Formula & Space group & Case & Theory & Remark & Surface energy [J/m²] \\
\hline
CaNbRh2 & P4/mmm & (110) surface, 11.1 Å film & rev-vdW-DF2 & doubtful: it includes the strain energy of another functional's geometry & 1.47 \\
(100) CdHg$_{3}$ZnTe$_{5}$ surface & Imm2 & d$_{slab}$ = 4.5 Å & DFT-PBEsol & - & 0.18 \\
(100) MgY$_{2}$Cu$_{2}$ surface & P4/mbm & d$_{slab}$ = 3.8 Å & DFT (LDA) & doubtful: it includes the strain energy of another functional's geometry & 1.58 \\
(100) Ti$_{2}$Ni$_{2}$Al surface & P4/mbm & d$_{slab}$ = 10.1 Å & MS-B86bl & doubtful: it includes the strain energy of another functional's geometry & 2.46 \\
(110) Sc$_{3}$Zn$_{4}$Al$_{2}$ surface & C2/m & d$_{slab}$ = 7.7 Å & DFT-r2SCAN & - & 1.62 \\
Nb2GaC & R-3m & (11-20) surface, 9.4 Å film & PET-OMat-S (machine-learned potential) & - & 2.25 \\
ZrNi2Sn & P63/mmc & (10-10) surface, 3.7 Å film & DFT-HSE06 & doubtful: it includes the strain energy of another functional's geometry & 2.21 \\
(101) RuCuAl$_{4}$ surface & P4/mmm & d$_{slab}$ = 10.0 Å & DFT-PBEsol & - & 1.34 \\
(110) Zr$_{3}$Ti$_{2}$Ag surface & P4/mmm & d$_{slab}$ = 8.7 Å & EAM (force field) & - & 1.47 \\
(100) Cs$_{2}$TeCl$_{4}$Br$_{2}$ surface & I4/mmm & d$_{slab}$ = 3.8 Å & DFT-HSE06 & - & 0.09 \\
(010) Ta$_{3}$V$_{2}$Mo$_{3}$ surface & Immm & d$_{slab}$ = 11.2 Å & HSE12s & doubtful: it includes the strain energy of another functional's geometry & 3.03 \\
(10-10) Cu$_{5}$In surface & P-62m & d$_{slab}$ = 15.9 Å & HISS & doubtful: it includes the strain energy of another functional's geometry & 1.46 \\
(100) MgZn$_{2}$Te$_{3}$ surface & I-4m2 & d$_{slab}$ = 8.7 Å & DFT-r2SCAN & - & 0.32 \\
(110) TaPd$_{5}$Al$_{4}$ surface & P4/mmm & d$_{slab}$ = 6.3 Å & DFT-r2SCAN & - & 1.51 \\
HfNb2CN2 & I4mm & (100) surface, 9.4 Å film & DFT-HSE06 & doubtful: it includes the strain energy of another functional's geometry & 2.86 \\
SnTaO3 & C2 & (100) surface, 5.2 Å film & HSE12 & doubtful: it includes the strain energy of another functional's geometry & 0.62 \\
BaCdOS & P63mc & (11-20) surface, 6.3 Å film & PBEsol+D3 & doubtful: it includes the strain energy of another functional's geometry & 0.82 \\
Sr2OPo & P4/nmm & (001) surface, 9.5 Å film & DFT-r2SCAN & - & 0.26 \\
(100) uranium oxysulphide surface & P4/nmm & d$_{slab}$ = 3.7 Å & SevenNet-l3i5 (machine-learned potential) & - & 0.31 \\
(110) HfZr$_{2}$Zn$_{3}$ surface & P4/mmm & d$_{slab}$ = 7.0 Å & r2SCAN+SOC & doubtful: it includes the strain energy of another functional's geometry & 1.86 \\
(101) YGeS surface & P4/nmm & d$_{slab}$ = 17.2 Å & DFT-HSE06 & doubtful: it includes the strain energy of another functional's geometry & 0.79 \\
(100) In$_{2}$AlN$_{3}$ surface & I-4m2 & d$_{slab}$ = 5.1 Å & DFT-r2SCAN & - & 1.83 \\
(010) K$_{2}$BeO$_{2}$ surface & P2$_{1}$/c & d$_{slab}$ = 11.5 Å & DFT-PBEsol & - & 0.42 \\
(100) CrFe$_{3}$Ir$_{4}$ surface & I4/mmm & d$_{slab}$ = 9.3 Å & PET-OMat-S (machine-learned potential) & - & 2.75 \\
(110) copper antimony disulfide surface & C2/c & d$_{slab}$ = 4.9 Å & DFT (LDA) & doubtful: it includes the strain energy of another functional's geometry & 0.29 \\
(001) Nb$_{4}$CrN$_{5}$ surface & I4/m & d$_{slab}$ = 8.6 Å & DFT-r2SCAN & - & 1.43 \\
RuPdP & F-43m & (110) surface, 9.8 Å film & HSEsol & doubtful: it includes the strain energy of another functional's geometry & 1.87 \\
MnFeGa & I4mm & (110) surface, 9.2 Å film & DFT-HSE06 & doubtful: it includes the strain energy of another functional's geometry & 0.32 \\
(001) MnCoPt$_{2}$Ni$_{2}$ surface & P2/m & d$_{slab}$ = 6.3 Å & DFT (LDA) & doubtful: it includes the strain energy of another functional's geometry & 1.83 \\
(11-20) RhAl$_{3}$S$_{6}$ surface & R-3 & d$_{slab}$ = 12.0 Å & DFT-HSE06 & - & 0.66 \\
(11-20) Rb$_{2}$LiCoCl$_{6}$ surface & P-3m1 & d$_{slab}$ = 6.8 Å & r2SCAN+rVV10 & - & 0.30 \\
(11-20) delafossite cuprous aluminate surface & R-3m & d$_{slab}$ = 5.7 Å & DFT-r2SCAN & - & 1.46 \\